Calculated properties

At the r2SCAN+rVV10 level, the Rb₂ZnI₄(011) surface [P2₁/m, monoclinic] (top layer Rb, then I) shows a perpendicular relaxation of the outermost rubidium atoms away from the slab's central plane of -0.34 Å.

According to r2SCAN+rVV10, the Sb₂S₃(001) surface [C2/m, monoclinic] (top layer S, then S and Sb) has a perpendicular relaxation of the outermost sulfur atoms away from the slab's central plane of 0.06 Å.

At the r2SCAN meta-GGA level, the α-ZnP₂(101) surface (top layer ZnP, then P) shows a perpendicular relaxation of the outermost zinc atoms away from the slab's central plane of -0.63 Å and a perpendicular relaxation of the outermost phosphorus atoms away from the slab's central plane of 0.01 Å.

At the r2SCAN meta-GGA level, the TiMnAl₂(102) surface [P4/mmm, tetragonal] (top layer TiMnAl₂, then TiMnAl₂) shows a perpendicular relaxation of the outermost aluminum atoms away from the slab's central plane of 0.09 Å, a perpendicular relaxation of the outermost titanium atoms away from the slab's central plane of -0.03 Å and a perpendicular relaxation of the outermost manganese atoms away from the slab's central plane of 0.04 Å.

At the r2SCAN+rVV10 level, the Ca₂SbF(010) surface [Cmce, orthorhombic] (top layer F, then Ca) shows a perpendicular relaxation of the outermost fluorine atoms away from the slab's central plane of -0.16 Å.

At the r2SCAN meta-GGA level, the (110) surface of Mn5GaSe8 [F-43m] (ending in MnSe (out of MnSe2) over Se (out of MnSe2) and Mn3GaSe4) shows a perpendicular relaxation of the outermost manganese atoms away from the slab's central plane of -0.61 Å and a perpendicular relaxation of the outermost selenium atoms away from the slab's central plane of -0.20 Å.

According to r2SCAN meta-GGA, the Ba₂Ni₅Ge₄(001) surface [C2/m, monoclinic] (top layer Ba, then Ge) has a perpendicular relaxation of the outermost barium atoms away from the slab's central plane of -0.13 Å.

At the r2SCAN meta-GGA level, the PtAgB(0001) surface [R-3m, rhombohedral] (top layer Ag, then Pt) shows a perpendicular relaxation of the outermost silver atoms away from the slab's central plane of -0.03 Å.